Computed values

## beta-trisilicon tetranitride, arsenic-for-silicon substitution, charge 0, spin 1/2, about Cs symmetry, nucleus: N with 3 Si at 1.72 to 1.74 Å, 4.52 Å from the atom with the most spin, mean of 2 alike
HSE results
remark: this charge is never the stable one
¹⁴N principal hyperfine coupling constant (smallest in magnitude): 6.00 MHz
intermediate-magnitude principal value of the ¹⁴N hyperfine tensor: 6.10 MHz
¹⁴N HFC tensor principal value of greatest magnitude: 7.64 MHz
core-polarization contribution to the ¹⁴N isotropic hyperfine coupling constant: -0.29 MHz

## wurtzite GaN (P63mc), Mn on Ga's site, charge -1, spin 5/2, about C3v symmetry, nucleus: N with 4 Ga at 1.95 to 1.96 Å, 3.23 Å from the atom with the most spin
HSE results
¹⁴N principal hyperfine coupling constant (smallest in magnitude): 0.36 MHz
intermediate-magnitude principal value of the ¹⁴N hyperfine tensor: 0.36 MHz
¹⁴N HFC tensor principal value of greatest magnitude: 0.94 MHz
core-polarization contribution to the ¹⁴N isotropic hyperfine coupling constant: -0.04 MHz